the 180° domain wall on (11-20) in wurtzite Al0.750Sc0.250N, the armchair inversion boundary, one random arrangement of 240 sites
functional: r2SCAN on r2SCAN+rVV10 geometries
remark: not checked against measurements
domain wall energy: 240 mJ/m²
mean barrier for sideways motion of the flat domain wall by one step: 198 mJ/m²

gas-phase reaction Ni(dmap)2 → Ni(dmap) + dmap, dmap: 1-dimethylamino-2-propoxide
functional: ωB97M-V//PBE0-D3(BJ)
remark: not checked against measurements; unsure, as CCSD(T) disagrees; a ground state's spin is unsure
molar enthalpy of reaction at 298 K: 438.6 kJ/mol

a-SiO$_{2}$ with a surface OH coverage of 4.1 per nm², reaction O-H* + Ru(EtCp)(dmpd) → O-Ru(EtCp)* + Hdmpd (Ru(EtCp)(dmpd) = (2,4-dimethylpentadienyl)(ethylcyclopentadienyl)ruthenium) at a full inhibitor layer of butylphosphonic acid (bound by BuPO3H2 + OH* → PC4H10O3* + H2O; 3.4 per nm²), less one molecule per cell,, 1.45 nm² cell
functional: r2SCAN+rVV10
remark: an unconfirmed saddle; one patch of a glass that a learned potential made; the slab has a lower form
Bader charge of the reacting O atom at the transition state: -1.56 e
Bader charge of the reacting H atom at the transition state: 0.03 e
Bader charge of the reacting Ru atom at the transition state: 0.83 e
Bader charge of the reacting C atom at the transition state: 0.02 e

Lu$_{5}$Ir$_{2}$ (C2/c, #15), r2SCAN structure, axes b < c < a
functional: HSE06 + Boltzmann transport with a constant mean free path
remark: the same calculation in r2SCAN missed its lab check
orientation-averaged normal Hall coefficient at 295 K (low field, negative for n-type conduction): -6.96 ×10⁻¹⁰ m³/C